adsorbed Si atom on Pt(111) by rev-vdW-DF2 → net Bader charge on the adsorbate 1.17 e, work function change on adsorption (one adsorbate per 1.29 nm²) -0.23 eV, highest harmonic wavenumber of the adsorbate 336 cm-1